PBEsol on r²SCAN+rVV10 geometries run on a shorted capacitor of tetragonal (P4mm) BaTiO3 (001) between Pt(001) electrodes, 17 cation planes thick, ending in BaO, fcc Pt strained to fit the film, abrupt single-domain model, with Pb in place of all the outermost cations at its top interface (remark: not checked against measurements; such voltages were far off in lab checks, mostly with the wrong sign) finished: built-in voltage (ΦBn,top − ΦBn,bottom)/q at D = 0 = -0.17 V
TASK on r²SCAN+rVV10 geometries run on MFM capacitor at V = 0 (film: Pca21 HfO2 (001), both electrodes: W (110)), 8 cation planes thick, bcc W strained to fit the film, abrupt single-domain model, polarization counted from cubic fluorite, with 1/2 O added and 1/2 H added for each outermost cation at its top interface (remark: not checked against measurements; such voltages were far off in lab checks, mostly with the wrong sign) finished: built-in voltage (ΦBn,top − ΦBn,bottom)/q at D = 0 = 0.00 V
PBEsol on r²SCAN+rVV10 geometries run on short-circuited TiN(111)/ZrO2(001)/TiN(111) capacitor with a polar Pca2_1 film and Ti-terminated electrodes, 8 cation planes thick, rock-salt TiN strained to fit the film, abrupt single-domain model, polarization counted from cubic fluorite, with 1/2 N added for each outermost cation at its top interface (remark: not checked against measurements; a band edge is near the Fermi level in r2SCAN+rVV10, so carriers may spill into the film; electrons in the film probably pin an interface's barrier; such voltages were far off in lab checks, mostly with the wrong sign) finished: built-in voltage (ΦBn,top − ΦBn,bottom)/q at D = 0 = 0.11 V
r²SCAN+rVV10 run on MFM capacitor at V = 0 (film: Pca21 Hf0.5Zr0.5O2 (001), both electrodes: Mo (110)), 8 cation planes thick, ordered alloy, bcc Mo strained to fit the film, abrupt single-domain model, polarization relative to cubic fluorite, Ti replacing the metal in the top electrode's first plane (remark: not checked against measurements; a band edge is near the Fermi level in r2SCAN+rVV10, so carriers may spill into the film; electrons in the film probably pin an interface's barrier; such voltages were far off in lab checks, mostly with the wrong sign) finished: built-in voltage (ΦBn,top − ΦBn,bottom)/q at D = 0 = -0.92 V
LDA on r²SCAN+rVV10 geometries run on MFM capacitor at V = 0 (film: Pca21 HfO2 (111), both electrodes: Ru (0001)), 6 cation planes thick, hcp Ru strained to fit the film, abrupt single-domain model, polarization counted from cubic fluorite, with 1/2 O removed and 1/2 F added for each outermost cation at its top interface (remark: not checked against measurements; such voltages were far off in lab checks, mostly with the wrong sign) finished: built-in voltage (ΦBn,top − ΦBn,bottom)/q at D = 0 = -0.15 V
LDA on r²SCAN+rVV10 geometries run on short-circuited TiN(111)/HfO2(001)/TiN(111) capacitor with a polar Pca2_1 film and Ti-terminated electrodes, 8 cation planes thick, rock-salt TiN strained to fit the film, abrupt single-domain model, polarization counted from cubic fluorite, with 1/2 O added and 1/2 H added for each outermost cation at its top interface (remark: not checked against measurements; such voltages were far off in lab checks, mostly with the wrong sign) finished: built-in voltage (ΦBn,top − ΦBn,bottom)/q at D = 0 = -0.02 V
PBEsol on r²SCAN+rVV10 geometries run on ferroelectric orthorhombic (Pca2_1) Hf0.5Zr0.5O2(111) sandwiched between short-circuited Pt(111) electrodes, 6 cation planes thick, ordered alloy, fcc Pt strained to fit the film, abrupt single-domain model, polarization counted from cubic fluorite, with Al in place of all the outermost cations and 1/2 O removed for each outermost cation at its top interface (remark: not checked against measurements; an electrode reconstructed; such voltages were far off in lab checks, mostly with the wrong sign) finished: built-in voltage (ΦBn,top − ΦBn,bottom)/q at D = 0 = 0.23 V
RPBE on r²SCAN+rVV10 geometries run on MFM capacitor at V = 0 (film: Pca21 ZrO2 (111), both electrodes: Ru (0001)), 6 cation planes thick, hcp Ru strained to fit the film, abrupt single-domain model, polarization counted from cubic fluorite, with 1/2 O added and 1/2 H added for each outermost cation at its top interface (remark: not checked against measurements; such voltages were far off in lab checks, mostly with the wrong sign) finished: built-in voltage (ΦBn,top − ΦBn,bottom)/q at D = 0 = 0.26 V
TASK on r²SCAN+rVV10 geometries run on shorted capacitor of polar (Pca21) Hf0.5Zr0.5O2 (001) on Ti-ended TiN(111) and under Al(111), 8 cation planes thick, ordered alloy, rock-salt TiN and fcc Al strained to fit the film, abrupt single-domain model, polarization counted from cubic fluorite (remark: not checked against measurements; the top electrode is strained by up to 6.9%; an electrode reconstructed; such voltages were far off in lab checks, mostly with the wrong sign) finished: built-in voltage (ΦBn,top − ΦBn,bottom)/q at D = 0 = 0.93 V
PBEsol on r²SCAN+rVV10 geometries run on MFM capacitor at V = 0 (film: Pca21 Hf0.5Zr0.5O2 (111), both electrodes: Ru (0001)), 6 cation planes thick, ordered alloy, hcp Ru strained to fit the film, abrupt single-domain model, polarization counted from cubic fluorite, with Nb in place of the metal of the electrode's first plane at its top interface (remark: not checked against measurements; such voltages were far off in lab checks, mostly with the wrong sign) finished: built-in voltage (ΦBn,top − ΦBn,bottom)/q at D = 0 = -0.64 V